Computed values

RPBE predicts that hcp Ru (11-23)[1-100] symmetric tilt grain boundary containing Ni (area per solute atom of 0.83 nm²) (remark: the same calculation in r2SCAN missed its lab check) has an energy change on moving the solute from a substitutional site in bulk Ru to the most stable segregation site of -0.36 eV.